DFT results

Task: estimate the GGA-PBE result for BaPbTi2O6 (P4/mmm) (+2% biaxial strain in the (110) plane).
Answer: volume 13.1 Å³/atom

Task: estimate the GGA-PBEsol result for ordered Hf<sub>0.5</sub>Zr<sub>0.5</sub> (P-6m2, hexagonal) (at 4.5 GPa).
Answer: theoretical band gap 0.00 eV